Q: What does PBEsol on HSE06 geometries give for Pt on Si's site next to S on Si's site in diamond cubic Si in Fd-3m (charge -1, spin 1/2, about Cs symmetry) (remark: this charge is never the stable one)?
A: The spin population summed over all Pt atoms is 0.17 electrons, the spin population summed over all S atoms is 0.02 electrons and the spin population summed over all Si atoms is 0.81 electrons.